First-principles data

r²SCAN gives Mo2InBi3O12 (space group C2/c) (evaluated at temperature T = 600 K) a phonon thermal conductivity in the a direction inside one 100 nm grain of 1.0 W m⁻¹ K⁻¹, a grain-interior phonon thermal conductivity parallel to b at 100 nm grain size of 0.84 W m⁻¹ K⁻¹ and a phonon thermal conductivity in the c direction inside one 100 nm grain of 1.2 W m⁻¹ K⁻¹.

r²SCAN gives Y2WO6 (space group P2/c) a percent change in lattice parameter a per 1% change in volume of 0.37, a Δb/b (%) per 1% ΔV/V of 0.27 and a percent c-axis strain at 1% volumetric strain of 0.32.

PBEsol with spin–orbit coupling predicts that LaMg2AuSn (space group I4mm) has a resistivity at 300 K with current parallel to a of 26 μΩ-cm and a ρ (I ∥ c) at 300 K of 79 μΩ-cm.

PBEsol+U gives Ru3Ba4O10 (space group Cmce) (remark: without LO-TO splitting) a top zone-centre optical mode of 746 1/cm.

r²SCAN predicts that RhAlCa2O5 (space group Cmc21) has a refractive index for light polarized along the a axis of 2.337, a refractive index n_b (E ∥ b) of 2.151 and a refractive index for light polarized along the c axis of 2.006.

r²SCAN gives Be2ZnSe3 (space group Cc) (evaluated at temperature T = 600 K) a cubic-to-harmonic force ratio in percent at classical thermal displacements of 24, a percentage contribution of four-phonon processes to the scattering of heat-carrying phonons of 12 and a Wigner coherence term as a percentage of total κ_L of 2.

r²SCAN gives InNiNb (space group F-43m) (evaluated at temperature T = 300 K) a 50% thermal conductivity accumulation frequency of 78 1/cm and a 90% thermal conductivity accumulation frequency of 172 1/cm.

HSE gives wurtzite beryllium sulfide (space group P63mc) a high-frequency dielectric constant of 4.90, an index of refraction (n) of 2.21, a n_max − n_min of 0.024, an electronic zero-frequency reflectivity R(0) of 0.143 and an electronic polarisability of 3.90 Å³ per formula unit.